DFT results

1. B<sub>2</sub>NP [P3m1]: MACE-MPA-0 (machine-learned potential) volume 9.1 Å³/atom
2. SnHfSr<sub>2</sub>O<sub>6</sub> [I4/m], -2% (001) biaxial strain: DFT (PBEsol) volume 13.0 Å³/atom
3. Zr<sub>2</sub>SrBaO<sub>6</sub> [Imm2]: DFT (PBEsol) volume 14.2 Å³/atom
4. TiHfPb<sub>2</sub>O<sub>6</sub> [R3m]: DFT (PBE) volume 13.6 Å³/atom
5. Al<sub>3</sub>B<sub>5</sub>As<sub>8</sub> [Pm]: PET-MAD-S 1.6 (machine-learned potential) volume 17.6 Å³/atom
6. SnPtPdAu [F-43m]: DFT (PBE) volume 17.5 Å³/atom
7. Na<sub>2</sub>K<sub>3</sub>Br<sub>5</sub> [I4/mmm]: DFT (r2SCAN) volume 32.5 Å³/atom
8. GeSi<sub>3</sub>O<sub>8</sub> [C2/m]: AM05 volume 8.3 Å³/atom